compound, space group, system, method, electron affinity [eV]
BaCu2O3, "Cmmm, No. 65", "(101) slab, top layer BaCu2O3, then BaCu2O3, from the bulk band edges", DFT (r2SCAN), 3.07
Y2AgCuO4, P-6m2, "(10-11) surface, ending in half a plane of Y over O, from the bulk band edges", hybrid DFT (HSE06), 0.38